Computed values

At the HSE06 hybrid DFT level, Sn substituting for Mg (site 3 of 3) in Mg3NbIr4 (P4/mmm) (1 in 12) shows a density of states within about 0.4 eV of the Fermi level of 0.144 states/eV per atom.

According to HSE06 hybrid DFT, AgNCO (R-3) has a lattice constant a of 16.11 Å and a lattice constant c of 5.760 Å. Experiment gives it a = 15.427, c = 5.726 Å (trigonal, single crystal, X-ray diffraction).

At the HSE06 hybrid DFT level, CoSeBr (Pmmn) shows a net moment of 0.00 μB/atom.

At the rMS-RPBEl level, the (111) surface of vacancy-ordered double perovskite cesium hexabromohafnate (Fm-3m) (12.4 Å film) shows a theoretical smallest direct gap of 3.728 eV.

At the HSE06 hybrid DFT level, TaMo3 intermetallic (P4/nmm) shows a theoretical band gap of 0.00 eV.

According to HISS, a neutral carbon monovacancy (next to 1 Ge and 3 Si) in Ge6Si5C3 (Cm) (28-atom cell) has a density of states within about 0.4 eV of the Fermi level of 0.087 states/eV per atom.

According to PET-OMat-S (machine-learned potential), the magnesium scandium boride MgSc2B6 (P6/mmm) has a volume of 9.9 Å³/atom.

At the PET-OMAD-S (machine-learned potential) level, the (110) surface of Sc3RhGa2 intermetallic (P4/mmm) (7.0 Å film) shows a surface energy of 1.37 J/m2.